DFT results

Task: estimate the r2SCAN+rVV10//rev-vdW-DF2 result for the dissociation of adsorbed Si₃H₈ into adsorbed SiH₃SiHSiH₃ and H on the F-covered, Si-terminated NbSi₂(101̄2) surface (16.3 F nm⁻²) (A = 1.53 nm²) (remark: the same calculation in rev-vdW-DF2 missed its lab check on clean surfaces' barriers; the layer has a lower arrangement that the search missed; the surface itself rearranges; counts from the reactant's rearranged layer; may include a further rebuilding of the surface; it binds differently on the clean surface).
Answer: energy of the transition state less that on the clean surface, both relative to the gas 2.10 eV

Q: What does HSE06 on r2SCAN geometries give for an O vacancy with one H 4.0 Å away (charge 0; as H on metal; the missing O was bonded to 2 In and 2 Ga; the metals nearest to the vacant site are In at 1.7 Å, Zn at 1.8 Å, Ga at 2.2 Å, Ga at 3.2 Å and Ga at 3.6 Å) in amorphous In-Ga-Zn oxide (In:Ga:Zn = 2:3:1) (remark: not checked against measurements; a learned potential made the glass; it may ionize in a larger cell; this form is never the stable one in HSE06)?
A: The standard deviation of the whole ESR pattern from In, Ga and H hyperfine splittings is 190.0 mT, the standard deviation of the whole ESR pattern from In, Ga and H hyperfine splittings (without the nucleus that adds most) is 28.3 mT and the participation ratio of the spin (as a share of a cell of about 170 atoms) is 0.046.

Task: estimate the r2SCAN ΔSCF result for Hf on Al's site next to N on O's site in alpha-Al2O3 in R-3c (charge 0, atom: Al with 1 N at 1.84 Å and 5 O at 1.87 to 2.01 Å, 1.8 Å from the defect) (remark: such values missed their lab check, which had only other elements).
Answer: core-level Al 2p binding-energy shift (relative to the perfect crystal) -0.62 eV, initial-state part of the Al 2p shift (relative to the perfect crystal) -0.48 eV and final-state (screening) part of the Al 2p shift (relative to the perfect crystal) -0.14 eV

Task: estimate the r2SCAN+rVV10 result for a C atom (bonded to O and 2 C) of intact adsorbed hexafluoroacetylacetone (enol) on clean GaAs(110) surface (surface coverage 0.74 nm⁻²).
Answer: bond length C-O 1.31 Å, shortest bond length C-C 1.35 Å, longest bond length C-C 1.53 Å and height above the adsorbate-free surface's top heavy atom 2.3 Å

Q: What does HSE06 give for interstitial Si in cubic Sc2O3 in Ia-3 (remark: a lower state may be missing; a charge may not be stable; this method missed its lab check on levels)?
A: The zero phonon line (hole capture at charge +1) is 4.56 eV, the relaxation energy (hole capture at charge +1) is 0.89 eV, the mean phonon energy (hole capture at charge +1) is 69 meV, the lower bound on the Huang Rhys factor (hole capture at charge +1) is 12.9, the classical barrier to nonradiative capture (hole capture at charge +1) is 3.78 eV and the emission peak if radiative (hole capture at charge +1) is 3.67 eV.

Task: estimate the rev-vdW-DF2 result for CH₃OH adsorbed on Mo(321) with an I precoverage of 6.3 nm⁻² (A = 1.11 nm²).
Answer: shortest bond from adsorbate O to surface Mo 2.25 Å, longest C-H bond length within the adsorbate 1.10 Å, C-O bond length within the adsorbate 1.46 Å and O-H bond length within the adsorbate 0.99 Å

Task: estimate the r2SCAN result for a pair made of an O-site vacancy and a F atom occupying an O lattice site (V_O–F_O) in zircon-type ZrSiO₄ (charge state +3).
Answer: Bader charge of O (mean over 2 atoms 1.7 Å from the defect's centre) -1.48 e, Bader charge of Si (one atom 1.8 Å from the defect's centre) 3.17 e, Bader charge of Zr (one atom 3.0 Å from the defect's centre) 2.79 e, Bader charge of O (one atom 3.1 Å from the defect's centre) -1.61 e, Bader charge of Zr (one atom 3.1 Å from the defect's centre) 2.76 e and Bader charge of O (one atom 3.2 Å from the defect's centre, the lower in value of 2 sorts there) -1.61 e

Q: What does PBEsol ΔSCF on r2SCAN+rVV10 geometries give for an F atom (bonded to Mo; accepting 2 H bonds from N) of intact adsorbed MoF6 on β-Si₃N₄(0001) surface with 6.0 OH and 6.0 NH groups per nm² (surface coverage 0.67 nm⁻²) (remark: not checked against measurements; the surface is metastable, as it has a lower form; a bond of the surface opens; less sure, as electrons probably drifted into a level that the hole pulls down)?
A: The core-level F 1s binding-energy shift (relative to F bonded to Mo in gaseous MoF6) is -3.46 eV.

Task: estimate the HSE06 result for a pair made of a Mn atom occupying a Ga lattice site and a Be atom occupying a Ga lattice site (Mn_Ga–Be_Ga) in wurtzite GaN in P6₃mc, #186 (charge -1, spin 2, about Cs symmetry, nucleus: Ga with 4 N at 1.93 to 1.97 Å, 3.13 Å from the atom with the most spin, mean of 2 alike) (remark: the isotropic part lacks core polarization).
Answer: isotropic ⁶⁹Ga hyperfine coupling a 15.9 MHz and axial ⁶⁹Ga hyperfine coupling b (A∥ = a + 2b) 1.02 MHz

Q: What does HSE06 on r2SCAN geometries give for an O atom (bonded to 1 Ga and 2 Zn; 2.60 Å from the defect) at an O vacancy holding one H (charge -1; as H on metal; the missing O was bonded to 2 Ga and 2 Zn; nearest metals Zn at 1.8 Å, Zn at 2.2 Å, Ga at 2.7 Å, Ga at 3.1 Å and Ga at 3.4 Å) in amorphous multicomponent oxide with In, Ga and Zn cations in a mole ratio of 1:3:6 (remark: such values missed their lab check; a learned potential made the glass; it may ionize in a larger cell; metals trap two of the electrons, and in HSE06 such forms are almost never as stable as charge +1)?
A: The quadrupole coupling C_Q of ¹⁷O is 4.49 MHz.

Q: What does r2SCAN+rVV10 give for monoclinic Hf₀.₅Zr₀.₅O₂, space group P21/c, doped with zinc (3.12% of cation sites) and containing 1.56% compensating oxygen vacancies (epitaxial constraint: polar phase (111), biaxial strain +2%, orientation of lowest energy for this phase, 1 SQS, Zr₁₆Hf₁₅ZnO₆₃)?
A: The density is 8.053 g/cm³ and the effective polar phonon frequency is 336 cm-1.

Task: estimate the r2SCAN+rVV10 result for Zr(NMe2)4 adsorbed on bare bixbyite In2O3(111) (molecular adsorption, coverage 0.56 nm⁻²).
Answer: deformation energy of the surface 0.52 eV, deformation energy of the adsorbate 1.31 eV, interaction energy of the deformed adsorbate and surface -5.29 eV and nonlocal dispersion term of the adsorption energy -1.05 eV

Task: estimate the ωB97X-D3(BJ) result for gaseous Ti(NHMe)(NMe2)3⁺ (doublet, cation of: tris(dimethylamido)(methylamido)titanium).
Answer: shortest Ti-N distance (center to ligand) 1.846 Å, longest Ti-N distance (center to ligand) 2.119 Å, smallest N-Ti-N angle 103 degrees and largest N-Ti-N angle 115 degrees

Q: What does ωB97M-V//ωB97X-D3(BJ) give for gaseous CoCp(CO)(NMe3)⁺ (cation of: carbonyl(cyclopentadienyl)(trimethylamine)cobalt)?
A: The ground-state spin multiplicity is 2.

Q: What does RPBE//rev-vdW-DF2 give for the ZrF₂* → ZrF* + F* elementary reaction on Si-terminated ZrSi₂ ((021) facet, axes c < a < b) (remark: this method puts whole depositions too far uphill)?
A: The reaction energy (each species adsorbed separately) is 0.22 eV.

Q: What does r2SCAN ΔSCF give for an O atom (of a hydroxyl; neighbours Ga at 1.93 Å (which has 4 O), Ga at 1.95 Å (4 O); H at 0.973 Å; 0.97 Å from the defect) at an O vacancy with two H 3.4 and 5.8 Å away (charge +2; as one H on metal and a hydroxyl; the missing O was bonded to 2 Ga and 1 Zn; the metals nearest to the vacant site are Ga at 1.7 Å, Ga at 2.0 Å, Zn at 2.2 Å, Ga at 3.3 Å and Zn at 3.4 Å) in amorphous Ga-Zn-O with Ga:Zn = 2:1 (remark: a learned potential made the glass; includes a lasting rearrangement of the glass; without the cell's charged background, about 0.2 eV higher per unit of positive charge)?
A: The core-level O 1s binding-energy shift (relative to its element's mean in the defect-free film) is 2.17 eV.

Task: estimate the HSE06 on r2SCAN+rVV10 geometries result for monolayer SnSe2 on a polar monolayer of CuBiP2Se6 (√3×√3 on 1×1 cells, rotated by 30°, the polar layer strained to fit, as the polar layer's dipole switches from away from SnSe2 to toward it) (remark: not checked against measurements).
Answer: change in the valence band offset (SnSe2's edge minus the polar layer's) -0.216 eV and change in the mean electrostatic potential at SnSe2's atoms relative to the polar layer's 0.251 V

Q: What does HSE06 on r2SCAN geometries give for the 12 Ga atoms in amorphous multicomponent oxide with In, Ga and Zn cations in a mole ratio of 2:1:3 (sample 6, generated by quenching, no defect introduced) (remark: such values missed their lab check; a learned potential made the glass)?
A: The mean size of the quadrupole coupling C_Q of ⁷¹Ga (over all) is 15.6 MHz, the mean size of the quadrupole coupling C_Q of ⁷¹Ga (over the 8 bonded to 4 O) is 16.0 MHz and the mean size of the quadrupole coupling C_Q of ⁷¹Ga (over the 4 bonded to 5 O) is 15.0 MHz.

Q: What does r2SCAN+rVV10 on rev-vdW-DF2 geometries give for an ordered monolayer of the amine C4H11N (R-NH2 → RNH2*, R = butyl) on uncovered (110) surface of SnO₂ with the rutile structure (remark: not checked against measurements; sensitive to the slab's thickness; a small difference, which magnifies errors)?
A: The reaction energy per added molecule (on going from 2.33 to 3.11 per nm², negative if favourable) is -1.9 eV.

Task: estimate the PBEsol result for a lone copper atom on platinum (111) carrying 25% of a monolayer of iodine (remark: the same calculation in r2SCAN+rVV10 missed its lab check on metal adatoms; the added element's arrangement is assumed).
Answer: adsorption energy from the free atom (negative if bound) -3.873 eV

Task: estimate the harmonic transition-state theory on RPBE//rev-vdW-DF2 result for the splitting of surface-bound SiH₂I₂ into adsorbed SiH₂I and one iodine adatom on the silicon-terminated (112) face of tetragonal MoSi₂ precovered with 8.1 chlorine atoms per square nanometer (A = 1.24 nm²) (remark: the surface itself rearranges; the layer rearranges into a higher form than its reference, and a lower one may exist; the layer rearranges into a lower form than its reference; the layer has a lower arrangement that the search missed; may include a further rebuilding of the surface; the barrier may be too low, as DFT didn't follow the whole path).
Answer: log10 of the backward rate constant in s⁻¹ (300 °C, per site at unit coverages) 8.7

Task: estimate the r2SCAN result for one impact of a neutral 25 eV Ar atom on Si(111)-CH₃ with 100 % atop coverage of the top Si atoms (normal incidence, aimed 0.1 Å from the highest Si atom, on a line passing 0.96 Å from an H 2.3 Å above the top and 0.99 Å from an H 2.3 Å above the top, slab at 0 K) (remark: not checked against measurements; a longer run might end differently; one trajectory, not a mean).
Answer: lasting energy change (of the relaxed slab and whatever left it, at rest, over the untouched slab and the free projectile) 6.19 eV

Q: What does r2SCAN+rVV10 give for tetragonal ZrO₂:Sc,W (P42/nmc, 6.25% Sc and 3.12% W relative to all cations) (stress-free, Zr₂₉Sc₂WO₆₄ SQS supercell, one configuration) (remark: this method missed its lab check)?
A: The energy relative to the polar Pca21 phase is 22.8 meV per formula unit.

Q: What does RPBE//r2SCAN+rVV10 give for a neutral Ge atom on Ga's site in clean (111)A surface of GaAs with 2×2 reconstruction (surface supercell of 1.66 nm²) (remark: r2SCAN+rVV10 missed its lab check)?
A: The segregation energy from the fifth atomic layer to the top atomic layer (negative if favourable) is -0.43 eV and the segregation energy from the fifth atomic layer to the third atomic layer (negative if favourable) is -0.12 eV.